DFT results

Zn₂SO in Pmc2₁, #26 by DFT-PBEsol → highest zone-centre vibration of the computed cell 479.4 cm⁻¹, energy of mixing from ZnO and ZnS in the P63mc structure 62.74 meV/atom
AuTiZr₂ in P4/mmm, #123, under biaxial strain of -0.8% in the (100) plane by DFT-HSE06 → calculated band gap 0.00 eV
ordered Ba₀.₅Sr₀.₅F in R3̄m, #166 by DFT-PBEsol → bulk modulus 37 GPa
Pd₂YGe₂ in I4/mmm, #139, ε_[100] = +0.5%, uniaxial by DFT-r2SCAN → lowest optical phonon at the zone centre (negative if imaginary) 74.01 cm⁻¹
SnAg₂BeSe₄ in I4̄, #82 by MACE-MPA-0 (machine-learned potential) → formation energy -0.39 eV per atom
AgLaMgCa in F4̄3m, #216 by DFT-PBEsol → bulk modulus 41 GPa
ordered GaTe₀.₅S₀.₅ in P6₃mc, #186, under 1 GPa pressure by r2SCAN+D3(BJ) (remark: without LO-TO splitting) → highest zone-center phonon frequency 319 cm⁻¹
BaRh3B2 in P6/mmm by SevenNet-0 (machine-learned potential) → volume 14.5 Å³ per atom
Ga7AlAs7P in R3m by DFT-r2SCAN → hole mass (harmonic mean over directions) 0.163 m_e
TaPt3 in Pm-3m by DFT-r2SCAN → lowest optical phonon at the zone centre (negative if imaginary) 98.24 cm⁻¹
MnCu₂Ba₂O₂Se₂ in I4/mmm, #139 by DFT-PBEsol → lowest optical phonon at the zone centre (negative if imaginary) 37.72 cm⁻¹
CuPtZr₄ in P4/mmm, #123 by DFT-r2SCAN → volume 19.7 Å³ per atom